Simulation summary

compound & symmetry & system & functional & remark & result \\
\hline
cubic Ru & Fm$\bar{3}$m & under hydrostatic tension & RPBE & not checked against measurements; in r2SCAN an instability sets in before the peak & theoretical strength in hydrostatic tension at the first true-stress peak 41.8 GPa; average engineering linear strain at the stress maximum 14 % \\
O3≡Si• dangling bond near the SiO$_{2}$/Si$_{0.75}$Ge$_{0.25}$(110) interface, with the Si$_{0.75}$Ge$_{0.25}$ pseudomorphically strained to Si & - & 4.3 Å into the amorphous SiO2 from interface 2, total charge 0, reaction: Si-H + H2O → Si-OH + H2 & HISS + transition-state theory with a kT/h prefactor & one path at one site in one model; may include a change elsewhere in the stack; not checked against measurements & log10 k$_{f}$ (k$_{f}$ in s⁻¹, ZPE-corrected) at 125 °C 2.2; log10 k$_{f}$ (k$_{f}$ in s⁻¹, ZPE-corrected) at 400 °C 6.8; log10 of the ZPE-corrected reverse rate constant in s⁻¹ at 125 °C -16.5; log10 of the ZPE-corrected reverse rate constant in s⁻¹ at 400 °C -4.3 \\
amorphous Ga-Zn oxide (Ga:Zn = 1:1) & - & Ga atom (bonded to 4 O at 1.82 to 1.89 Å) (the higher in coupling of 2 such), defect-free, quenched sample 6 & r2SCAN with semicore states & such values missed their lab check; a learned potential made the glass & ⁷¹Ga quadrupole coupling C_Q (eQV_zz/h) 17.3 MHz \\
gaseous Mn(SiH3)(CO)4 & - & name: tetracarbonyl(silyl)manganese & r2SCAN-D4//ωB97X-D3(BJ) & not checked against measurements; the double hybrid and the other functionals disagree & EA (vertical) 2.45 eV \\
amorphous indium gallium zinc oxide with an atomic ratio of In:Ga:Zn = 2:3:1 & - & Ga atom (bonded to 4 O; 2.40 Å from the defect) at an O vacancy (charge +2; the missing O was bonded to 1 In, 2 Ga and 1 Zn; nearest metals In at 2.0 Å, Ga at 2.0 Å, Zn at 2.2 Å, Ga at 2.4 Å and Ga at 3.4 Å) & DFT (r2SCAN) & not checked against measurements; a learned potential made the glass; includes a lasting rearrangement of the glass; without the cell's charged background, about 0.2 eV higher per unit of positive charge; with the core hole its sign may differ & initial-state contribution to the Ga 1s binding energy shift from the average over Ga atoms in the defect-free film -0.17 eV; initial-state Ga 1s core-level shift (CLS) from the same atom's binding energy in the pristine structure 0.03 eV \\
orthorhombic NiSi & Pnma & isolated 1.11 nm thick (001) slab, 16 atomic layers thick, terminated on each side by Si 0.59 Å above the next Ni plane before relaxation, ordered top-side Cl adsorption at 5.9×10¹⁴ atoms/cm², [100] transport at 300 K & RPBE on rescaled r2SCAN geometries & not checked against measurements & ballistic conductance per unit width G/W 6.32 G₀/nm; conductance per unit cross-section in the ballistic limit 0.433 ×10¹⁵ S/m²; ballistic conductance per unit area relative to bulk 0.679; conductivity normalised by its bulk value at the same constant τ 0.414; ballistic conductance normalized to the clean-film value in the same crystallographic direction 1.04 \\
α-quartz SiO2 & P3221 & F on O's site next to Zr on Si's site, in its lowest form at each charge & DFT (r2SCAN) & not checked against measurements & lowest principal value of the defect elastic dipole, q = -1, Fermi energy at the valence-band maximum (expansion positive) 2.2 eV; middle principal elastic dipole moment at charge -1, Fermi level at VBM (sign convention: positive expands the crystal) 5.4 eV; highest principal component of the elastic dipole tensor, P$_{max}$ (charge state -1, Fermi level at the valence band maximum, positive for expansion of the host) 14.3 eV \\
hydroxylated (001) surface of anatase TiO$_{2}$ with 4.7 terminal OH groups per nm² & - & O atom (in C2H5O; bonded to C, and to Ti of the surface; accepting an H bond from O) of the adsorbed product of the step OH* + EtOH → OEt* + H2O, coverage = 0.78/nm2 & PBEsol ΔSCF on r2SCAN+rVV10 geometries & the real surface's full reconstruction is left out; the product may have lower forms & O 1s binding energy (referenced to the vacuum level of the adsorbate-free surface, calibrated to one measured line) 536.90 eV; oxygen 1s core-electron binding energy shift (ΔCEBE) from the same level in the substrate 1.21 eV \\
3C-GaP & - & pair made of gallium-site silicon and phosphorus-site oxygen, charge 0, Cs symmetry, local vibrational mode: the 2nd highest of 6, an asymmetric P-Si-P stretch & RPBE at r2SCAN's lattice & - & harmonic vibrational frequency (64-site supercell, single k-point) 487 1/cm \\
dissociative electron attachment to gas-phase MoF$_{5}$(NiPr$_{2}$) forming NiPr$_{2}$⁻ and MoF$_{5}$ & - & - & PBE0-D3(BJ)//ωB97X-D3(BJ) & not checked against measurements & thermochemical threshold at 0 K 1.25 eV \\
rutile cell of 16 TiO$_{2}$ formula units in which 1 Y and 1 V occupy Ti sites & - & most stable configuration found, fully relaxed cell, P1 symmetry & r2SCAN+rVV10 & not checked against measurements; the rutile cell can't hold a distortion that may lower it & largest deviation of O from its ideal lattice site 0.37 angstrom \\
germanium (100) surface in the 2×1 reconstruction with one hydrogen atom at each end of every dimer & - & etch step (*Ge)2GeI2 + HI(g) → (*Ge)GeI3 + *GeH (HI breaking the Ge-Ge back bond; once the site has reacted with 1 HI), supercell cross-section 1.28 nm² & HSE06-D3(BJ)//r2SCAN+rVV10 & not checked against measurements & energy change on adsorption of the intact reactant (negative if bound) -0.37 eV; ΔE (separated reactants → product) -0.46 eV \\
hydroxylated wurtzite ZnO(0001), with 5.6 bridging OH per nm² & - & band of the bend of OH bonded to three Zn (the lower in wavenumber of 2 such; one mode per cell) at the reacting site before the step O-H* + HfCl4 → O-HfCl3* + HCl, 1.1 nm² cell & DFT-PBEsol & not checked against measurements; the slab has an unscreened polarization field; less sure, as it couples to atoms that were held; rough, from few k-points & IR intensity per cell summed over both in-plane directions 400 km/mol \\
amorphous In-Ga-O with In:Ga = 1:5 & - & Ga atom (bonded to 5 O at 1.84 to 2.28 Å), quenched sample no. 7, free of defects & r2SCAN with semicore states & such values missed their lab check; a learned potential made the glass & ⁷¹Ga quadrupole coupling C_Q (eQV_zz/h) -27.7 MHz \\
gaseous Se(SiMe3)2 & - & name: bis(trimethylsilyl)selenium & G0W0@ωB97X-D3(BJ)//ωB97X-D3(BJ) & not checked against measurements & electron binding energy of occupied level 12, numbered downward from the highest with degenerate levels taken together 20.7 eV; electron binding energy of occupied level 13, numbered downward from the highest with degenerate levels taken together 22.1 eV; electron binding energy of occupied level 14, numbered downward from the highest with degenerate levels taken together 23.0 eV; electron binding energy of occupied level 15, numbered downward from the highest with degenerate levels taken together 23.0 eV \\
perovskite SrHfO$_{3}$ supercell of 8 formula units with 1 Hf replaced by Zn and another 2 by Nb & - & energetically most favorable arrangement found, stress-free cell (P$\bar{1}$) & r2SCAN+rVV10 & not checked against measurements & effective co-ordination number of zinc 5.9; largest deviation of Zn from its ideal lattice site 0.00 angstrom; average Nb bond length 1.986 angstrom; minimum bond length around Nb 1.940 angstrom; effective co-ordination number of niobium 5.9; largest deviation of Nb from its ideal lattice site 0.00 angstrom \\
I-covered Ir(100) at a coverage of 10.2 I atoms/nm², starting from the clean surface & - & 1.18 nm^2 surface supercell & r2SCAN+rVV10 & a rebuilt layer, which a real surface needn't reach & avg. Bader partial charge, added I on 1 Ir -0.19 e; mean length of the I-Ir bonds formed by added I with Ir coordination number 1 2.645 angstrom \\
HfZrO4 & Cmmm & Ga on Hf's site & hybrid DFT (HSE06) & a charge may not be stable; the carriers may be the host's own; the host's gap may be too narrow; not checked against measurements & E$_{CBM}$ - E(1-/3-) 0.14 eV \\
Si interface diffusion at the Rh(111) ∥ TaN(0001) CSL interface (WC-type TaN, Ta termination) & - & coincidence-site match of 16:13 surface cells, θ = 13.9°, TaN strain 1.5%, 1.5% & RPBE & the same calculation in r2SCAN missed its lab check; an idealized interface & relative energy of substitutional Si, referenced to the most stable Si state there 0.00 eV \\
amorphous In-Ga-Zn oxide (In:Ga:Zn = 1:1:4) & - & O atom (neighbours Ga at 1.87 Å (which has 5 O), Zn at 2.02 Å (4 O), Ga at 2.10 Å (5 O), In at 2.25 Å (5 O)), defect-free, quenched sample 6 & DFT (r2SCAN) & not checked against measurements; a learned potential made the glass & initial-state contribution to the O 1s binding energy shift from the average over O atoms in the defect-free film -0.13 eV \\
atom of chlorine bound to the aluminum-terminated (110) face of Al$_{3}$Ta already covered with 9.3 carbon atoms per square nanometer & - & cell cross-section 1.4 nm^2 & r2SCAN+rVV10//rev-vdW-DF2 & the same calculation in rev-vdW-DF2 missed its lab check on clean surfaces; the surface itself rearranges; the layer rearranges into a lower form than its reference; the layer has a lower arrangement that the search missed; the search may have missed a lower arrangement of the layer; may include a further rebuilding of the surface & ΔE$_{ads}$ (negative for stable adsorption) -4.86 eV \\
amorphous indium gallium zinc oxide with an atomic ratio of In:Ga:Zn = 1:2:1 & - & O atom (bonded to 1 In, 1 Ga and 1 Zn; 3.88 Å from the defect) at interstitial H (charge +1; as a hydroxyl; nearest metals Ga at 2.4 Å, Ga at 2.5 Å, Zn at 2.9 Å, In at 3.1 Å and Ga at 3.2 Å) & DFT (r2SCAN) & not checked against measurements; a learned potential made the glass; without the cell's charged background, about 0.2 eV higher per unit of positive charge; with the core hole its sign may differ & initial-state contribution to the O 1s binding energy shift from the average over O atoms in the defect-free film -0.41 eV; initial-state O 1s core-level shift (CLS) from the same atom's binding energy in the pristine structure 0.14 eV \\
reaction Ti(N(CH3)2)2Cl* → Ti(N(CH3)2)2* + Cl* on Si/Ti-terminated Ti5Si3(0001) & - & - & rev-vdW-DF2 & this method missed its lab check; the program warned about an electronic state & E$_{a}$ from the adsorbed reactant 0.49 eV \\
one F atom on free-standing monolayer 1H-MoS2 with one S vacancy in the upper face & - & - & r2SCAN+rVV10 & barely checked against measurements & binding energy at the most stable site (relative to the free atom, positive if bound) 4.46 eV; E(adsorbed) − E(sheet) − ½E(F$_{2}$), deepest site -3.61 eV; deepest-site energy referenced to an adatom on the defect-free sheet -3.08 eV \\
added Ru atom in a-MgAl$_{2}$O$_{4}$ & - & charge state +4, ground-state site in each structural model, averaged over models & DFT (r2SCAN) & a learned potential made the glass & net atomic charge of Ru from Bader analysis 1.76 e; N↑ − N↓ 1 μ_B \\
β-Si3N4(0001) with 6.0 NH2 and 6.0 NH per nm² & - & band of the symmetric N-H stretch of hydrogen-bonded NH2 bonded to Hf and Si (one mode per cell) at the reacting site before the step N-H* + N-HfCl3* → (N)2HfCl2* + HCl (earlier: HfCl4 binds at N-H and loses Cl as HCl), 1.5 nm² cell & DFT-PBEsol & not checked against measurements; rough, from few k-points & IR intensity per cell summed over both in-plane directions 190 km/mol \\
W–Cl bond scission in WCl* to give W* and Cl* on Si-terminated tetragonal WSi$_{2}$(112) in the presence of 4.8 preadsorbed I per nm² & - & cell cross-section 1.24 nm^2 & RPBE//rev-vdW-DF2 & the saddle has no imaginary mode on a rigid slab; the surface itself rearranges; the layer rearranges into a higher form than its reference, and a lower one may exist & E$_{a}$ from the adsorbed reactant 0.49 eV; transition-state energy relative to that on the clean surface, both referenced to the gas phase 0.32 eV \\
amorphous indium gallium zinc oxide with an atomic ratio of In:Ga:Zn = 1:4:1 & - & O atom (bonded to 3 Ga at 1.81 to 2.05 Å), quenched sample no. 6, free of defects & r2SCAN with semicore states & such values missed their lab check; a learned potential made the glass & ¹⁷O quadrupole coupling C_Q (eQV_zz/h) 5.58 MHz \\
4H-CSi & - & interstitial chlorine, 4H polytype, +1 charge state, defect concentration 1×10²⁰ cm⁻³, free-carrier scattering neglected & PBEsol (partly with r2SCAN force constants) + T-matrix and Boltzmann transport & the same calculation in r2SCAN missed its lab check on dopants that give free carriers; the defect's scattering is probably a little low & mean phonon-defect scattering rate τ⁻¹ at a frequency of 2 THz 0.23 ns⁻¹; mean phonon-defect scattering rate τ⁻¹ at a frequency of 3 THz 1.8 ns⁻¹; mean phonon-defect scattering rate τ⁻¹ at a frequency of 4 THz 32 ns⁻¹; mean phonon-defect scattering rate τ⁻¹ at a frequency of 6 THz 100 ns⁻¹; mean phonon-defect scattering rate τ⁻¹ at a frequency of 8 THz 110 ns⁻¹; mean phonon-defect scattering rate τ⁻¹ at a frequency of 12 THz 84 ns⁻¹ \\
lone rhenium atom on a free-standing one-layer 1H-MoTe$_{2}$ membrane with one missing Te atom in the top face & - & - & HSE06+rVV10 on r2SCAN+rVV10 geometries & the same calculation in r2SCAN+rVV10 missed its lab check & binding energy at the most stable site, relative to the free atom (positive = bound) 5.85 eV; energy of the lowest-energy site referenced to the adatom on the pristine sheet -4.59 eV \\
bare monoclinic HfO2(001) & - & surface Hf atom (bonded to 4 O, and to 2 O of the adsorbate; 0.8 Å below the adsorbate-free surface's top heavy atom) beside intact adsorbed Mo(CO)6, coverage 0.95 per nm² & HSE06 ΔSCF on r2SCAN+rVV10 geometries & its lab check passed, but had no case like this; the surface is metastable, as it has a lower form; its calibration, in a metal, may not carry over; a bond of the surface opens; less sure, as electrons probably drifted into a level that the hole pulls down; less sure for a transition metal in a compound & Hf 4f7/2 binding energy (referenced to the vacuum level of the adsorbate-free surface, calibrated to one measured line) 22.30 eV \\
bare Al(111) & - & ordered monolayer of the phosphonic acid C4H11O3P (R-PO(OH)2 → RPO3* + H2, R = butyl), 4.84 molecules per nm², 1 per cell & rev-vdW-DF2 & the molecules pull a cation off the surface, and may etch it & total number of gauche linkages in the tails 0 per cell; average number of bonds to the surface 3 per molecule; mean bonding distance between oxygen in the molecule and aluminum in the surface 1.80 angstrom \\